Calculated properties

crystal  symmetry  lab value  theory  remark  result
hexagonal MgB₂  -  density = 2.63 g/cm³ (X-ray density), cohesive energy = 323.3 kcal/mol (derived from the formation enthalpy)  r2SCAN  -  density 2.66 g/cm³; energy above competing phases -29 meV/atom; cohesive energy 4.88 eV/atom; states at Fermi level 0.22 per eV per atom
RbCdHfTaO₆  P2₁/m  -  r2SCAN  -  calculated band gap 3.34 eV
CuCoFeO4  Imma  -  r²SCAN+U  -  calculated band gap 0.00 eV
CsNaSiO₃  R3m  -  r2SCAN  -  volume 20.7 Å³ per atom
Ba₃MnS₅  P6₃/m  -  r²SCAN+rVV10  -  volume 25.1 Å³ per atom
La₂ScO₄  Cmce  -  PBE  -  volume 15.0 Å³ per atom
TiCl  P-3m1  -  vdW-DF-cx  -  net moment 0.00 μB per atom
VOBr₂  Ama2  -  r²SCAN+U  the magnetic order is undecided  largest atomic moment 0.77 μB; magnetisation 0.13 T; lead of parallel spins over the best other order 0.1 meV per magnetic atom
YbBe₂  Fd-3m  -  r2SCAN  -  bulk modulus 69 GPa
Li₂Mg₅B₄N₈  I222  -  r2SCAN  -  net moment 0.00 μB per atom
Cs₂AgAuS₂  C2/m  -  r²SCAN+rVV10  -  volume 32.0 Å³ per atom
Sr₃MnAsF₅  R3m  -  r²SCAN+U  -  volume 18.4 Å³ per atom
Rb₂FeTe₂  Ibam  -  r2SCAN  -  density 4.15 g/cm³; energy above competing phases 16 meV/atom; cohesive energy 2.99 eV/atom
Ga6P7H3  P1  -  HSE06  -  calculated band gap 1.50 eV
CsBaCo₄As₄  Cmmm  -  r2SCAN  -  energy of formation -0.47 eV per atom
Hg₂VF₆  Imma  -  r²SCAN+U  -  volume 34.7 Å³ per atom